Simulation summary

Task: estimate the DFT-PBEsol result for Y4Co4InGa (space group C2, No. 5) (FM).
Answer: D(E) averaged from about 0.2 eV below to about 0.2 eV above EF 0.783 states/eV per atom, spin polarisation of the electronic states near the Fermi level 3.01 % and maximum site-projected spin moment 0.319 Bohr magnetons

Task: estimate the DFT (LDA) result for CaMgCu2As2 (space group P-3m1).
Answer: D(E) averaged from about 0.2 eV below to about 0.2 eV above EF 0.066 states/eV per atom

Q: What does DFT-r2SCAN give for rutile iridium(IV) oxide?
A: The D(E) averaged from about 0.2 eV below to about 0.2 eV above EF is 0.473 states/eV per atom.

Q: What does DFT-PBEsol give for Mn (elemental manganese) (space group P63/mmc, No. 194) (10 GPa, relaxed from P63/mmc)?
A: The D(E) averaged from about 0.2 eV below to about 0.2 eV above EF is 1.293 states/eV per atom.